CaYMgAg (P4mm) / r2SCAN / ωp: 3.81 eV / root-mean-square Fermi velocity: 4.77 ×10⁵ m/s / ρλ: 17.0 ×10⁻¹⁶ Ω m² / ωp,min: 3.24 eV / ħω_p (max): 4.06 eV / ρλ product along the best axis: 15.6 ×10⁻¹⁶ Ω m²
Sn3GaIr2Ba2 (No. 8) / r2SCAN / ωp: 3.31 eV / root-mean-square Fermi velocity: 4.38 ×10⁵ m/s / ρλ: 21.3 ×10⁻¹⁶ Ω m² / ωp,min: 2.22 eV / ħω_p (max): 4.30 eV / ρλ product along the best axis: 13.1 ×10⁻¹⁶ Ω m²
SnRhAs (No. 14) / r2SCAN / ωp: 3.60 eV / root-mean-square Fermi velocity: 4.81 ×10⁵ m/s / ρλ: 19.6 ×10⁻¹⁶ Ω m² / ωp,min: 2.70 eV / ħω_p (max): 4.15 eV / ρλ product along the best axis: 16.0 ×10⁻¹⁶ Ω m²
CrSi2 (I4/mmm) / r2SCAN / ωp: 1.10 eV / root-mean-square Fermi velocity: 3.06 ×10⁵ m/s / ρλ: 137 ×10⁻¹⁶ Ω m² / ωp,min: 0.96 eV / ħω_p (max): 1.35 eV / ρλ product along the best axis: 134 ×10⁻¹⁶ Ω m²
MoWB2 (No. 119) / r2SCAN / ωp: 5.61 eV / root-mean-square Fermi velocity: 6.40 ×10⁵ m/s / ρλ: 10.6 ×10⁻¹⁶ Ω m² / ωp,min: 4.74 eV / ħω_p (max): 6.00 eV / ρλ product along the best axis: 9.33 ×10⁻¹⁶ Ω m²
Rh5PtSe8 (No. 216) / r2SCAN / ωp: 2.36 eV / root-mean-square Fermi velocity: 2.43 ×10⁵ m/s / ρλ: 25.1 ×10⁻¹⁶ Ω m²
SnPd5Ca2Ge2 (No. 127) / r2SCAN / ωp: 3.86 eV / root-mean-square Fermi velocity: 4.92 ×10⁵ m/s / ρλ: 18.4 ×10⁻¹⁶ Ω m² / ωp,min: 3.13 eV / ħω_p (max): 5.01 eV / ρλ product along the best axis: 12.4 ×10⁻¹⁶ Ω m²
Al3AgLa4 (No. 123) / r2SCAN / ωp: 2.88 eV / root-mean-square Fermi velocity: 3.97 ×10⁵ m/s / ρλ: 28.6 ×10⁻¹⁶ Ω m² / ωp,min: 2.74 eV / ħω_p (max): 2.95 eV / ρλ product along the best axis: 26.4 ×10⁻¹⁶ Ω m²